Simulation summary

NbMoN2 (space group P-6m2), W substituting for Nb, 1 in 8 / r2SCAN meta-GGA / mean density of states in a window of roughly ±0.4 eV centred on E_F: 0.422 states/eV per atom
InAlBAs3 (space group P3m1) / DFT (PBE) / mean density of states in a window of roughly ±0.4 eV centred on E_F: 0.070 states/eV per atom
ZrSnTe4, sheet / r2SCAN meta-GGA / mean density of states in a window of roughly ±0.4 eV centred on E_F: 0.325 states/eV per atom
AgCu5Sn2 (space group Pmm2, no. 25), Cd_Sn defect (site 1 of 2), 12.5% Cd / r2SCAN meta-GGA / mean density of states in a window of roughly ±0.4 eV centred on E_F: 0.264 states/eV per atom
phi-AgIn2 (space group I4/mcm, no. 140), Cd_In defect, 25% Cd / DFT (PBEsol) / mean density of states in a window of roughly ±0.4 eV centred on E_F: 0.384 states/eV per atom
RhCo (space group P-6m2, no. 187), Fe_Co defect, 1 in 18 / r2SCAN meta-GGA / mean density of states in a window of roughly ±0.4 eV centred on E_F: 0.823 states/eV per atom / spin polarization near E_F: -40.30 % / total spin magnetic moment of the cell: 49.83 Bohr magnetons / max. atomic spin moment m_s: 3.207 Bohr magnetons
GeSi3C3Sn (space group Cm, no. 8), V_Ge^0 defect, 32-atom cell / revTPSS / mean density of states in a window of roughly ±0.4 eV centred on E_F: 0.110 states/eV per atom
Fe2PtNi (space group P4/mmm, no. 123) / DFT (PBEsol) / mean density of states in a window of roughly ±0.4 eV centred on E_F: 0.752 states/eV per atom / spin polarization near E_F: -32.14 % / max. atomic spin moment m_s: 2.787 Bohr magnetons / G_H: 105.2 GPa / Young's modulus E in the Hill approximation: 271.7 GPa / elastic stiffness coefficient c11: 291.2 GPa
La2GaAl2As (space group Imm2, no. 44) / r2SCAN meta-GGA / mean density of states in a window of roughly ±0.4 eV centred on E_F: 0.300 states/eV per atom
α-ThSi2-type LaSi2 (space group I41/amd) / DFT (PBE) / mean density of states in a window of roughly ±0.4 eV centred on E_F: 0.474 states/eV per atom
ZrPbH3 (space group Cmcm, no. 63) / TPSS / mean density of states in a window of roughly ±0.4 eV centred on E_F: 0.217 states/eV per atom
fcc ruthenium, Fe_Ru defect, 1 in 27 / DFT (PBEsol) / mean density of states in a window of roughly ±0.4 eV centred on E_F: 1.045 states/eV per atom / spin polarization near E_F: -2.23 % / total spin magnetic moment of the cell: 1.415 Bohr magnetons / max. atomic spin moment m_s: 2.046 Bohr magnetons
Au2CuSn3 (space group P-6m2, no. 187) / DFT-LDA / mean density of states in a window of roughly ±0.4 eV centred on E_F: 0.337 states/eV per atom
HfPtSe2Te2 (space group P3m1, no. 156), Te_i^0 defect, 24-atom cell / optB88-vdW / mean density of states in a window of roughly ±0.4 eV centred on E_F: 0.327 states/eV per atom
La2Pd2Cd (space group P4/mbm, no. 127), Cd_Pd^0 defect, 30-atom cell / revPBE / mean density of states in a window of roughly ±0.4 eV centred on E_F: 0.671 states/eV per atom
NbZrCN (space group P3m1) / DFT (PBE) / mean density of states in a window of roughly ±0.4 eV centred on E_F: 0.234 states/eV per atom / G_H: 148.3 GPa / Young's modulus E in the Hill approximation: 374.6 GPa / elastic stiffness coefficient c11: 499.7 GPa / elastic stiffness coefficient c12: 155.2 GPa / elastic stiffness coefficient c13: 129.1 GPa
HfCoNiSi2 (space group I-4m2, no. 119) / DFT (PBEsol) / mean density of states in a window of roughly ±0.4 eV centred on E_F: 0.663 states/eV per atom
VMoO5 (space group P4/n), N substituting for O (1-fold site), 10% N / r2SCAN meta-GGA / mean density of states in a window of roughly ±0.4 eV centred on E_F: 0.044 states/eV per atom / spin polarization near E_F: 48.44 % / total spin magnetic moment of the cell: 1 Bohr magnetons / max. atomic spin moment m_s: 0.887 Bohr magnetons
HfZrCN (space group R3m, no. 160), S_C defect, 1 in 7 / r2SCAN meta-GGA / mean density of states in a window of roughly ±0.4 eV centred on E_F: 0.232 states/eV per atom
ordered Hf0.5Zr0.5MoW (space group Imm2, no. 44) / WC / mean density of states in a window of roughly ±0.4 eV centred on E_F: 0.542 states/eV per atom
NbIrSi (space group Pnma, no. 62) / DFT-LDA / mean density of states in a window of roughly ±0.4 eV centred on E_F: 0.407 states/eV per atom
Ta6C2N (space group P312, no. 149) / DFT (PBEsol) / mean density of states in a window of roughly ±0.4 eV centred on E_F: 0.328 states/eV per atom / G_H: 152.2 GPa / Young's modulus E in the Hill approximation: 389.2 GPa / max. Γ phonon freq. (computed cell): 699.2 1/cm / excess enthalpy over a mechanical mixture of P-31m Ta2N and P-31m Ta2C: -14.72 meV atom⁻¹ / isotropic Poisson ratio (VRH): 0.278
ordered Cd0.5Zn0.5O (space group R-3m, no. 166), Cl_O defect, 7.14% Cl / r2SCAN+SOC / mean density of states in a window of roughly ±0.4 eV centred on E_F: 0.040 states/eV per atom
ZrSnSTeSe2, sheet / DFT-LDA / mean density of states in a window of roughly ±0.4 eV centred on E_F: 0.244 states/eV per atom / mixing enthalpy ΔH_mix with respect to ZrSnSSe3 and ZrSnSTe3 in the same 2D structure: -17.20 meV atom⁻¹